DFT results

At the HSE06 level, the (110) surface of Y5GaAl4 [P4/mmm] (5.0 Å film) shows a D(E) averaged from about 0.2 eV below to about 0.2 eV above E_F of 0.588 states/eV per atom.